{"formula": "a-InGaZnO₄ at a low density of 4.75 g/cm³", "case": "Ga atom (neighbours O at 1.83, 1.88 and 1.93 Å; H at 1.53 Å; nearest metal In at 2.99 Å; 1.53 Å from the defect) at an O vacancy holding two H (charge 0; as two H on metals; the missing O was bonded to 1 In, 1 Ga and 1 Zn; nearest metals Ga at 2.0 Å, Zn at 2.2 Å, In at 2.2 Å, Ga at 3.0 Å and Zn at 3.7 Å)", "xc": "HSE06 ΔSCF on r2SCAN geometries", "remark": "not checked against measurements; a learned potential made the glass", "Ga 2p BE shift vs. mean Ga BE of the defect-free film [eV]": -0.18}
{"formula": "Ga₂O₃ in the amorphous phase", "case": "Ga atom (neighbours O at 1.92, 1.97, 1.97, 2.00, 2.01 and 2.12 Å; nearest metal Ga at 2.89 Å; 3.63 Å from the defect) at interstitial H (charge +1; as a hydroxyl; nearest metals Ga at 2.4 Å, Ga at 2.5 Å, Ga at 2.8 Å, Ga at 3.3 Å and Ga at 3.3 Å)", "xc": "r2SCAN ΔSCF", "remark": "not checked against measurements; a learned potential made the glass; includes a lasting rearrangement of the glass; without the cell's charged background, about 0.2 eV higher per unit of positive charge", "Ga 2p BE shift vs. mean Ga BE of the defect-free film [eV]": -0.46}
{"formula": "Al₀.₂₅Ga₀.₇₅N grown pseudomorphically on GaN(0001)", "case": "Ga atom (bonded to 4 N at 1.89 to 2.34 Å and 1 H at 1.94 Å; bonded to the added H; 3.4 Å into the Al0.25Ga0.75N from the interface at the Ga face (0001) of GaN) at interstitial H (charge +1; 5.4 Å into the Al0.25Ga0.75N from the interface at the Ga face (0001) of GaN) in a stack", "xc": "PBEsol ΔSCF on HSE06 geometries", "remark": "atoms' shifts narrowly missed their lab check; one small model of the interface; the alloy is an ordered stand-in; includes this model's interface dipole", "Ga 2p binding energy shift referenced to the average in the interior of defect-free GaN [eV]": 1.14, "initial-state part of ΔE_B(Ga 2p) w.r.t. the mean E_B of interior sites in GaN with the defect absent [eV]": 1.25, "Ga 2p final-state shift vs. the average peak position in the interior of the pristine GaN [eV]": -0.11}
{"formula": "amorphous mixed oxide of indium, gallium and zinc in the atomic proportions 1:2:1", "case": "Ga atom (with a share of the trapped electrons; neighbours O at 1.84, 1.91 and 1.97 Å; nearest metal In at 2.55 Å; 2.6 Å from the defect) at an O vacancy holding one H (charge -1; as H on metal; the missing O was bonded to 1 In, 1 Ga and 1 Zn; nearest metals In at 2.0 Å, Zn at 2.1 Å, Ga at 2.6 Å, Ga at 3.2 Å and Zn at 3.5 Å)", "xc": "HSE06 ΔSCF on r2SCAN geometries", "remark": "not checked against measurements; a learned potential made the glass; metals trap two of the electrons, and in HSE06 such forms are almost never as stable as charge +1; includes a lasting rearrangement of the glass; without the cell's charged background, about 0.2 eV higher per unit of positive charge", "Ga 2p BE shift vs. mean Ga BE of the defect-free film [eV]": -0.49}
{"formula": "amorphous mixed oxide of indium, gallium and zinc in the atomic proportions 1:3:6", "case": "Ga atom (neighbours O at 1.82, 1.84 and 1.85 Å; H at 1.70 Å; nearest metal Zn at 2.95 Å; 1.7 Å from the defect) at an O vacancy holding one H (charge +1; as H on metal; the missing O was bonded to 1 In, 1 Ga and 2 Zn; nearest metals Ga at 1.9 Å, Zn at 2.0 Å, Zn at 2.4 Å, In at 2.8 Å and Zn at 3.6 Å)", "xc": "HSE06 ΔSCF on r2SCAN geometries", "remark": "not checked against measurements; a learned potential made the glass; without the cell's charged background, about 0.2 eV higher per unit of positive charge", "Ga 2p BE shift vs. mean Ga BE of the defect-free film [eV]": 0.42}
{"formula": "amorphous mixed oxide of indium, gallium and zinc in the atomic proportions 1:4:1", "case": "Ga atom (neighbours O at 1.82, 1.87, 1.88 and 1.88 Å; nearest metal Ga at 2.87 Å; 3.72 Å from the defect) at interstitial H (charge +1; as a hydroxyl; nearest metals In at 2.5 Å, In at 2.7 Å, Ga at 3.0 Å, In at 3.2 Å and In at 3.3 Å)", "xc": "r2SCAN ΔSCF", "remark": "not checked against measurements; a learned potential made the glass; without the cell's charged background, about 0.2 eV higher per unit of positive charge", "Ga 2p BE shift vs. mean Ga BE of the defect-free film [eV]": 0.34}
{"formula": "amorphous indium-gallium oxide (1:5 In:Ga)", "case": "Ga atom (neighbours O at 1.92, 1.95, 1.97, 1.99, 2.10 and 2.32 Å; nearest metal Ga at 3.13 Å), defect-free, melt-quenched sample 2", "xc": "LAK ΔSCF on r2SCAN geometries", "remark": "not checked against measurements; a learned potential made the glass", "Ga 2p BE shift vs. mean Ga BE of the defect-free film [eV]": 0.33}
{"formula": "amorphous In-Ga-Zn oxide (In:Ga:Zn = 2:3:1)", "case": "Ga atom (neighbours O at 1.81, 1.82, 1.86 and 2.00 Å; nearest metal Ga at 3.14 Å; 2.42 Å from the defect) at interstitial H (charge +1; as a hydroxyl; nearest metals Ga at 2.4 Å, Zn at 2.8 Å, In at 2.8 Å, In at 3.4 Å and In at 3.5 Å)", "xc": "HSE06 ΔSCF on r2SCAN geometries", "remark": "not checked against measurements; a learned potential made the glass; without the cell's charged background, about 0.2 eV higher per unit of positive charge", "Ga 2p BE shift vs. mean Ga BE of the defect-free film [eV]": 0.52}
{"formula": "amorphous mixed oxide of indium, gallium and zinc in the atomic proportions 2:1:1", "case": "Ga atom (with a share of the trapped electrons; neighbours O at 1.83, 1.87 and 1.91 Å; nearest metal Ga at 2.64 Å; 1.58 Å from the defect) at an O vacancy (charge 0; the missing O was bonded to 1 In and 2 Ga; nearest metals Ga at 1.6 Å, Ga at 1.6 Å, In at 2.1 Å, Zn at 3.2 Å and In at 3.2 Å)", "xc": "HSE06 ΔSCF on r2SCAN geometries", "remark": "not checked against measurements; a learned potential made the glass", "Ga 2p BE shift vs. mean Ga BE of the defect-free film [eV]": -0.17}
{"formula": "a-Al₂O₃ on a-InGaZnO₄", "case": "Ga atom (bonded to 1 N at 1.89 Å and 4 O at 1.91 to 2.15 Å; bonded to the added N; 1.0 Å into the amorphous InGaZnO4 from the interface) at an O vacancy with added N (charge -1; 0.1 Å into the amorphous InGaZnO4 from the interface) in a stack", "xc": "r2SCAN ΔSCF on HSE06 geometries", "remark": "atoms' shifts narrowly missed their lab check; one small model of the interface; includes a wider rearrangement of the stack", "change in the same atom's Ga 2p binding energy on introducing the defect [eV]": -0.60}
{"formula": "cubic indium oxide", "case": "defect pair of an interstitial fluorine atom and a gallium dopant on an indium site (Fᵢ–Ga_In), charge -1, on the In site with 6 O at 2.18 Å, atom: Ga with 6 O at 1.92 to 2.08 Å, part of the defect", "xc": "r2SCAN ΔSCF", "remark": "such values missed their lab check, which had only other elements", "Ga 2p XPS chemical shift vs. Ga on the In site (q = 0) [eV]": -0.45, "Ga 2p initial-state CLS vs. Ga_In (q = 0) [eV]": -0.46, "final-state screening term in ΔE_B(Ga 2p) relative to Ga_In(q = 0) [eV]": 0.01}
{"formula": "amorphous mixed oxide of indium, gallium and zinc in the atomic proportions 2:2:1", "case": "Ga atom (neighbours O at 1.90, 1.91, 1.95 and 1.97 Å; H at 1.67 Å; nearest metal Zn at 2.88 Å; 1.67 Å from the defect) at interstitial H (charge -1; as H on metal; nearest metals Ga at 1.7 Å, Zn at 1.7 Å, In at 3.0 Å, Ga at 3.0 Å and In at 3.2 Å)", "xc": "LAK ΔSCF on r2SCAN geometries", "remark": "not checked against measurements; a learned potential made the glass; usually not the lowest form at this charge; includes a lasting rearrangement of the glass; without the cell's charged background, about 0.2 eV higher per unit of positive charge", "Ga 2p BE shift vs. mean Ga BE of the defect-free film [eV]": -0.16}